monoclinic Cd₂Si₂SbPAs₂ (space group C2) | PET-OMat-S+D3(BJ) (machine-learned potential) | shear modulus (Hill average): 31.25 GPa | Young's modulus (Hill average): 80.66 GPa | highest zone-centre vibration of the computed cell: 457.8 cm⁻¹ | energy of mixing from CdSiPAs and CdSiSbAs in the I212121 structure: -1.204 meV/atom | Poisson's ratio (Hill average): 0.290 | longitudinal speed of sound in a polycrystal: 4.616 km/s
Cd3ZnSTe3 (space group Amm2) | DFT (PBEsol) | shear modulus (Hill average): 14.85 GPa | Young's modulus (Hill average): 40.14 GPa | Poisson's ratio (Hill average): 0.352 | longitudinal speed of sound in a polycrystal: 3.393 km/s | transverse speed of sound in a polycrystal: 1.623 km/s | elastic Debye temperature: 174.7 K
monoclinic Pd₃Rh₄PtAg₄ (space group Cm) | MACE-MPA-0 (machine-learned potential) | shear modulus (Hill average): 55.71 GPa | Young's modulus (Hill average): 148.5 GPa | highest zone-centre vibration of the computed cell: 199.5 cm⁻¹ | energy of mixing from RhPtAg and PdRhAg in the P2/m structure: -3.360 meV/atom | Poisson's ratio (Hill average): 0.333 | longitudinal speed of sound in a polycrystal: 4.324 km/s
monoclinic SnGeSi₈ (space group Cm) | PET-MAD-S 1.6 (machine-learned potential) | shear modulus (Hill average): 48.62 GPa | Young's modulus (Hill average): 121.1 GPa | Poisson's ratio (Hill average): 0.246 | Vickers hardness (empirical estimate): 7.341 GPa | longitudinal speed of sound in a polycrystal: 6.724 km/s | transverse speed of sound in a polycrystal: 3.905 km/s
monoclinic Tl₃AlGa₂Se₄Te₂ (space group Cm) | PET-OMAD-S+D3(BJ) (machine-learned potential) | shear modulus (Hill average): 16.55 GPa | Young's modulus (Hill average): 42.65 GPa | highest zone-centre vibration of the computed cell: 380.9 cm⁻¹ | energy of mixing from Tl3Ga3Se4Te2 and Tl3Al3Se4Te2 in the Cm structure: 3.311 meV/atom | Poisson's ratio (Hill average): 0.288
hexagonal BaCdOPo (space group P6₃mc) | PET-MAD-S 1.6 (machine-learned potential) | shear modulus (Hill average): 19.97 GPa | Young's modulus (Hill average): 52.04 GPa | elastic constant C11: 77.94 GPa | elastic constant C12: 38.63 GPa | elastic constant C13: 28.46 GPa | elastic constant C33: 57.45 GPa
monoclinic Al₃BP₄ (space group Cm) | PET-MAD-S 1.6 (machine-learned potential) | shear modulus (Hill average): 61.86 GPa | Young's modulus (Hill average): 152.1 GPa | Poisson's ratio (Hill average): 0.229 | Vickers hardness (empirical estimate): 9.341 GPa | longitudinal speed of sound in a polycrystal: 8.463 km/s | transverse speed of sound in a polycrystal: 5.016 km/s
MgZn3Bi2Sb2N8 (space group P1) | MACE-MPA-0+D3(BJ) (machine-learned potential) (remark: doubtful: it relaxed to a cell whose proportions differ from the given one's by over 8%) | shear modulus (Hill average): 36.32 GPa | Young's modulus (Hill average): 99.33 GPa | highest zone-centre vibration of the computed cell: 606.4 cm⁻¹ | energy of mixing from Mg2BiSbN4 and Zn2BiSbN4 in the Pmn21 structure: 0.009 meV/atom | Poisson's ratio (Hill average): 0.368 | longitudinal speed of sound in a polycrystal: 4.978 km/s
monoclinic Sr₄MgZnSb₃As (space group Cm) | MACE-MPA-0+D3(BJ) (machine-learned potential) | shear modulus (Hill average): 18.92 GPa | Young's modulus (Hill average): 48.47 GPa | highest zone-centre vibration of the computed cell: 247.0 cm⁻¹ | energy of mixing from Sr4MgZnSb4 and Sr4MgZnAs4 in the Cm structure: 5.229 meV/atom | Poisson's ratio (Hill average): 0.281 | longitudinal speed of sound in a polycrystal: 3.602 km/s
tetragonal PtAg₃ (space group I4/mmm) | EAM (force field) | shear modulus (Hill average): 45.15 GPa | Young's modulus (Hill average): 122.8 GPa | elastic constant C11: 180.7 GPa | elastic constant C12: 125.7 GPa | elastic constant C13: 130.5 GPa | elastic constant C33: 183.1 GPa
beta-cristobalite SiO2 (space group I-42d) | vdW-DF3-opt2 | shear modulus (Hill average): 29.27 GPa | Young's modulus (Hill average): 64.08 GPa | elastic constant C11: 79.45 GPa | elastic constant C12: -31.50 GPa | elastic constant C13: 19.67 GPa | elastic constant C33: 86.02 GPa; vs experiment: SiO2 (amorphous): Young's modulus = 72.4 GPa (fiber); SiO2 (amorphous, glass): shear modulus = 31 GPa
Nb4Pd5Pt (space group Amm2) | SevenNet-0 (machine-learned potential) | shear modulus (Hill average): 30.10 GPa | Young's modulus (Hill average): 85.64 GPa | highest zone-centre vibration of the computed cell: 163.6 cm⁻¹ | Poisson's ratio (Hill average): 0.423 | longitudinal speed of sound in a polycrystal: 4.504 km/s | transverse speed of sound in a polycrystal: 1.649 km/s
orthorhombic Ni₅Ag₃ (space group Cmmm) | PET-OMat-S (machine-learned potential) | shear modulus (Hill average): 52.11 GPa | Young's modulus (Hill average): 139.8 GPa | Poisson's ratio (Hill average): 0.341 | longitudinal speed of sound in a polycrystal: 4.732 km/s | transverse speed of sound in a polycrystal: 2.325 km/s | elastic Debye temperature: 328.2 K
tetragonal Hf₅RuRh₄ (space group P4/mmm) | PET-MAD-S 1.6 (machine-learned potential) | shear modulus (Hill average): 33.14 GPa | Young's modulus (Hill average): 92.85 GPa | elastic constant C11: 191.1 GPa | elastic constant C12: 139.4 GPa | elastic constant C13: 142.0 GPa | elastic constant C33: 178.6 GPa
Zr3Fe2CoGa3 (space group P-6) | MACE-MPA-0 (machine-learned potential) | shear modulus (Hill average): 52.64 GPa | Young's modulus (Hill average): 139.5 GPa | highest zone-centre vibration of the computed cell: 207.8 cm⁻¹ | energy of mixing from ZrCoGa and ZrFeGa in the P-62m structure: -6.543 meV/atom | Poisson's ratio (Hill average): 0.325 | longitudinal speed of sound in a polycrystal: 5.134 km/s
cubic HfIrSn (space group F4̄3m) | PET-OMat-S (machine-learned potential) | shear modulus (Hill average): 19.18 GPa | Young's modulus (Hill average): 54.98 GPa | elastic constant C11: 183.5 GPa | elastic constant C12: 113.5 GPa | elastic constant C44: 12.53 GPa | Poisson's ratio (Hill average): 0.433
cubic TiMnCoGe (space group F4̄3m) | SevenNet-0 (machine-learned potential) | shear modulus (Hill average): 35.56 GPa | Young's modulus (Hill average): 99.48 GPa | elastic constant C11: 191.5 GPa | elastic constant C12: 149.3 GPa | elastic constant C44: 50.47 GPa | Poisson's ratio (Hill average): 0.399
rhombohedral Cd₄ZnS₄Te (space group R3m) | PET-OMAD-S+D3(BJ) (machine-learned potential) | shear modulus (Hill average): 16.13 GPa | Young's modulus (Hill average): 44.47 GPa | elastic constant C11: 83.31 GPa | elastic constant C12: 48.16 GPa | elastic constant C13: 45.44 GPa | elastic constant C33: 106.6 GPa
Ni2SnO4 (space group Fd-3m) | DFT (PBEsol) | shear modulus (Hill average): 47.42 GPa | Young's modulus (Hill average): 131.1 GPa | elastic constant C11: 225.9 GPa | elastic constant C12: 165.2 GPa | elastic constant C44: 63.93 GPa | highest zone-centre vibration of the computed cell: 604.6 cm⁻¹
cubic Al₃GaSb₄ (space group P4̄3m) | DFT (PBEsol) | shear modulus (Hill average): 29.35 GPa | Young's modulus (Hill average): 74.44 GPa | elastic constant C11: 80.77 GPa | elastic constant C12: 39.89 GPa | elastic constant C44: 37.40 GPa | Poisson's ratio (Hill average): 0.268
cubic K₂NaZnF₆ (space group Fm3̄m) | PET-MAD-S 1.6 (machine-learned potential) | shear modulus (Hill average): 24.17 GPa | Young's modulus (Hill average): 62.20 GPa | elastic constant C11: 92.53 GPa | elastic constant C12: 26.70 GPa | elastic constant C44: 19.62 GPa | Poisson's ratio (Hill average): 0.287
tetragonal ZrNb₂Mo (space group P4/mmm) | MACE-MPA-0 (machine-learned potential) | shear modulus (Hill average): 27.27 GPa | Young's modulus (Hill average): 77.43 GPa | elastic constant C11: 259.8 GPa | elastic constant C12: 88.05 GPa | elastic constant C13: 119.4 GPa | elastic constant C33: 276.9 GPa
tetragonal WNi₂Cu (space group P4/mmm) | SevenNet-l3i5 (machine-learned potential) | shear modulus (Hill average): 76.04 GPa | Young's modulus (Hill average): 207.4 GPa | elastic constant C11: 402.8 GPa | elastic constant C12: 213.1 GPa | elastic constant C13: 218.9 GPa | elastic constant C33: 255.2 GPa
Mg2Rh3Ge2 (space group R-3m) | PET-MAD-S 1.6 (machine-learned potential) | shear modulus (Hill average): 45.08 GPa | Young's modulus (Hill average): 120.4 GPa | elastic constant C11: 224.2 GPa | elastic constant C12: 130.7 GPa | elastic constant C13: 68.74 GPa | elastic constant C33: 155.8 GPa